the reaction Mo(NH2)(CO)4* → Mo(NH2)(CO)3* + CO* on Mo/N-terminated β-Mo2N(001)
functional: harmonic transition-state theory on r2SCAN+rVV10//rev-vdW-DF2
remark: the same calculation in rev-vdW-DF2 missed its lab check on barriers
log10 of the forward rate constant in s⁻¹ (200 °C): 12.1
log10 of the forward rate constant in s⁻¹ (300 °C): 12.4
log10 of the forward rate constant in s⁻¹ (400 °C): 12.6
log10 of the backward rate constant in s⁻¹ (300 °C, per site at unit coverages): 9.4

excess Cu atom in non-crystalline LaAlO$_{3}$, -1 charge state, Fermi level at the middle of the gap, averaged over supercells using the most stable site in each
functional: PBEsol on r2SCAN geometries
remark: not checked against measurements; a learned potential made the glass
solution energy (against bulk Cu): 3.08 eV
solution energy (against a free Cu atom): -1.00 eV

tungsten disilicide [#139], lithium diffusion by exchange with a vacancy, Si sublattice, paired with V_Si, rich limits at the elemental references or the onset of spontaneous vacancy formation, other compounds not considered
functional: r2SCAN meta-GGA
remark: this method missed its lab check; may not be converged with the cell's size; diffusion in real samples may be far faster
activation energy of diffusion with equilibrium vacancies (W-rich): 2.57 eV
activation energy of diffusion with equilibrium vacancies (Si-rich): 3.03 eV

the gas-phase dissociative electron attachment e⁻ + Fe(CO)4(NH3) → Fe(CO)4⁻ + NH3
functional: ωB97M-V//ωB97X-D3(BJ)
remark: not checked against measurements; the double hybrid and the other functionals disagree
thermochemical threshold energy at 0 K: -1.05 eV